DFT results

| Crystal | System | Functional | Remark | Result |
|---|---|---|---|---|
| SiH3N(CH3)2 adsorbed on Si-terminated tetragonal MoSi2(112) precovered with 4.0 N(CH3)2 per nm² | 1.24 nm² cell | RPBE//rev-vdW-DF2 | the same calculation in rev-vdW-DF2 missed its lab check on clean surfaces | chemisorption or physisorption energy (negative if bound) 0.26 eV |
| C$_2$H$_2$ adsorbed on Ru/Si-terminated CsCl-type RuSi(110) precovered with 14.4 Si per nm² | 0.97 nm² cell | RPBE//rev-vdW-DF2 | the same calculation in rev-vdW-DF2 missed its lab check on clean surfaces; the surface itself rearranges; an adsorbed state may be short-lived | chemisorption or physisorption energy (negative if bound) -1.69 eV; E$_{ads}$ − E$_{ads}$(clean surface), positive if weaker -0.57 eV |
| CH3CH2CH2CH3 adsorbed on Al/Ru-terminated RuAl(110) | - | RPBE//rev-vdW-DF2 | the same calculation in rev-vdW-DF2 missed its lab check | chemisorption or physisorption energy (negative if bound) 0.18 eV; ΔE$_f$ [CH$_4$(g)/H$_2$(g) reference] 2.57 eV |
| ZrCl$_4$* on Al-terminated D0₂₃ (tI16) ZrAl$_3$(110) | - | optB88-vdW//rev-vdW-DF2 | the same calculation in rev-vdW-DF2 missed its lab check | chemisorption or physisorption energy (negative if bound) -2.44 eV; formation energy w.r.t. Zr(s) + HCl(g) + H$_2$(g) -8.23 eV |
| SiH$_4$ adsorbed on Ni-terminated δ-Ni$_2$Si(100) (axes b < a < c) precovered with 5.7 Cl per nm² | 1.05 nm² cell | RPBE//rev-vdW-DF2 | the same calculation in rev-vdW-DF2 missed its lab check on clean surfaces | chemisorption or physisorption energy (negative if bound) -0.63 eV; E$_{ads}$ − E$_{ads}$(clean surface), positive if weaker 0.47 eV |
| GaMe3 adsorbed on bare β-Si3N4(10-10) | coverage 0.76 per nm², intact | r2SCAN+rVV10 | not checked against measurements; partly dissociated, with a bond stretched by over 18%; at best metastable, as a reacted form is lower in r2SCAN+rVV10 | E$_{slab}$+ads − E$_{slab}$ − E$_{ads}$,free -1.44 eV |
| EtSH adsorbed on bare α-Al2O3(1-102) | coverage 0.82 per nm², intact | RPBE-D3//r2SCAN+rVV10 | not checked against measurements; at best metastable, as a reacted form is lower in r2SCAN+rVV10 | E$_{slab}$+ads − E$_{slab}$ − E$_{ads}$,free -1.18 eV |
| adsorbed H$_2$ on bare Pd(111) | coverage 0.95 per nm², intact | r2SCAN+rVV10 | this method missed its lab check; at best metastable, as a reacted form is lower in r2SCAN+rVV10 | E$_{slab}$+ads − E$_{slab}$ − E$_{ads}$,free -0.38 eV |
| Al(CH$_3$)$_3$ on the Al/Co-terminated (110) surface of CoAl at an initial PF$_3$ coverage of 3.3 nm⁻² | 0.91 nm² cell | rev-vdW-DF2 | this method missed its lab check on clean surfaces; it may split as it lands | chemisorption or physisorption energy (negative if bound) -0.89 eV |
| Si3H8 adsorbed on Ni/Si-terminated NiSi(111) precovered with 1.7 CH2CHCH2 per nm² | 1.16 nm² cell | rev-vdW-DF2 | this method missed its lab check on clean surfaces | chemisorption or physisorption energy (negative if bound) -0.63 eV |
| SiHMe3 adsorbed on bare monoclinic HfO2(001) | coverage 0.95 per nm², intact | rev-vdW-DF2//r2SCAN+rVV10 | not checked against measurements; the surface is metastable, as it has a lower form; at best metastable, as a reacted form is lower in r2SCAN+rVV10 | E$_{slab}$+ads − E$_{slab}$ − E$_{ads}$,free -0.84 eV |
| HI coadsorbed with acac on Mo(110) (acac preadsorbed at 2.3 nm⁻²) | 1.75 nm² cell, acac: acetylacetonate | optB88-vdW//rev-vdW-DF2 | the same calculation in rev-vdW-DF2 missed its lab check on clean surfaces; the layer has a lower arrangement that the search missed | chemisorption or physisorption energy (negative if bound) -0.51 eV |
| SiH$_2$Cl$_2$ adsorbed on the Rh(100) surface | - | optB88-vdW//rev-vdW-DF2 | the same calculation in rev-vdW-DF2 missed its lab check; some starts fell apart, so it may be short-lived | chemisorption or physisorption energy (negative if bound) -0.70 eV; formation energy relative to HCl(g), SiH$_4$(g) and H$_2$(g) -2.35 eV |
| BF3 adsorbed on α-cristobalite SiO2(101) with 4.9 F per nm² | coverage 0.61 per nm², intact | ωB97M-V//r2SCAN+rVV10 | not checked against measurements | E$_{slab}$+ads − E$_{slab}$ − E$_{ads}$,free -0.26 eV |
| HI* on Ru(0001) with C5H5 preadsorbed at 1.9 nm⁻² | 1.59 nm² cell | optB88-vdW//rev-vdW-DF2 | the same calculation in rev-vdW-DF2 missed its lab check on clean surfaces | chemisorption or physisorption energy (negative if bound) -0.68 eV |
| SiHCl3 adsorbed on Si-terminated MnP-type RhSi(011) (axes b < a < c) precovered with 3.8 PF3 per nm² | 1.58 nm² cell | optB88-vdW//rev-vdW-DF2 | the same calculation in rev-vdW-DF2 missed its lab check on clean surfaces | chemisorption or physisorption energy (negative if bound) -0.57 eV |
| SiMeCl3 adsorbed on Si(111), with one H on each top Si atom | coverage 0.87 per nm², intact | ωB97M-V//r2SCAN+rVV10 | not checked against measurements | E$_{slab}$+ads − E$_{slab}$ − E$_{ads}$,free -0.35 eV |
| NO adsorbed on bare GaN(10-10) | coverage 1.01 per nm², intact | r2SCAN+rVV10 | not checked against measurements | E$_{slab}$+ads − E$_{slab}$ − E$_{ads}$,free -1.06 eV |
| B$_2$H$_6$ on the clean wurtzite ZnO(10$\bar{1}$0) surface | coverage 0.75 per nm², intact | r2SCAN+rVV10 | not checked against measurements; at best metastable, as a reacted form is lower in r2SCAN+rVV10 | E$_{slab}$+ads − E$_{slab}$ − E$_{ads}$,free -0.73 eV |
| Si$_2$H$_6$ on fluorinated r-TiO$_2$(110) with terminal and bridging F densities of 5.2 and 5.2 nm⁻² | coverage 0.87 per nm², intact | RPBE-D3//r2SCAN+rVV10 | not checked against measurements; depends on the slab's thickness; the surface is metastable, as it has a lower form; at best metastable, as a reacted form is lower in r2SCAN+rVV10 | E$_{slab}$+ads − E$_{slab}$ − E$_{ads}$,free -0.27 eV |
| WOCl$_4$ adsorbate on tetragonal WSi$_2$(112) (Si termination) precovered with N(CH$_3$)$_2$ at 3.2 nm⁻² | 1.24 nm² cell | rev-vdW-DF2 | this method missed its lab check on clean surfaces | chemisorption or physisorption energy (negative if bound) -2.20 eV |
| RuCp2 adsorbed on AlN(10-10), with one NH2 on each top Al and one H on each top N | coverage 1.08 per nm², intact | r2SCAN+rVV10 | not checked against measurements | E$_{slab}$+ads − E$_{slab}$ − E$_{ads}$,free -0.61 eV |
| Sn(NMe2)4 adsorbed on bare bixbyite In2O3(111) | coverage 0.56 per nm², intact | ωB97M-V//r2SCAN+rVV10 | not checked against measurements; a bond of the surface opens | E$_{slab}$+ads − E$_{slab}$ − E$_{ads}$,free -3.18 eV |
| octafluorocyclobutane adsorbed on fluorinated monoclinic ZrO2(-111), with 18.0 F per nm² | coverage 0.75 per nm², intact | r2SCAN+rVV10 | not checked against measurements; the surface is metastable, as it has a lower form | E$_{slab}$+ads − E$_{slab}$ − E$_{ads}$,free -0.50 eV |